Within harmonic transition-state theory on RPBE//rev-vdW-DF2, the reaction Ru(dmbd)(CO)3* → Ru(CO)3* + dmbd* on Al-terminated RuAl(100) precovered with 14.9 Al per nm² (1.61 nm² cell, dmbd: 2,3-dimethylbutadiene) (remark: the barrier may be far too high, as the path may not begin at the reactant's lowest pose; the layer is metastable; only an estimate, as no saddle converged; may be too fast, as any rise to the separated fragments isn't counted; further bonds break past the saddle) is found to have a log10 of the reactive sticking probability at 300 °C of -16.6. Within HSE06-D3(BJ)//r²SCAN+rVV10 with a CCSD(T) cluster correction, the etch step (*Si)2SiCl2 + Cl(g) → (*Si)SiCl3 + *Si• (Cl• breaking the Si-Si back bond; once the site has reacted with 1 Cl2) on Si0.5Ge0.5(100)-(2×1) slab with every dimer atom bonded to a single Cl (at a site where one Si atom starts bonded to Cl at 2.04, Cl at 2.06, Si at 2.33, Si at 2.34 Å, 1.22 nm² cell) (remark: not checked against measurements; includes the strain of a crowded layer; one random arrangement of the alloy; without the halogen atom's spin-orbit coupling) is found to have an adsorption energy before reaction (negative if bound) of -0.17 eV. gaseous Cr(CO)4(SMe2)⁺ (doublet, cation of: tetracarbonyl(dimethyl sulfide)chromium) was studied in ωB97X-D3(BJ) (remark: a ground state's spin is unsure), where its highest spin population of a single coordinated CO from Hirshfeld analysis equals 0.06 and its Hirshfeld spin population on the dimethyl sulfide ligand equals 0.03. A surface Ga atom (bonded to 4 O, and to F of the adsorbate; 1.1 Å below the adsorbate-free surface's top heavy atom) beside the adsorbed product of the step O-H* + O-MoF5* → (O)2MoF4* + HF (earlier: MoF6 binds at O-H and loses F as HF) on amorphous InGaZnO4 with 6.9 OH per nm² (coverage 0.86 per nm²) was studied in PBEsol ΔSCF on r²SCAN+rVV10 geometries (remark: its lab check passed, but had no case like this; one small patch, and a learned potential made the glass; the surface is metastable, as it has a lower form; its calibration, in a metal, may not carry over; the product may have lower forms), where its BE(Ga 2p3/2) relative to E_vac of the surface prior to adsorption (single-line experimental calibration) equals 1122.29 eV.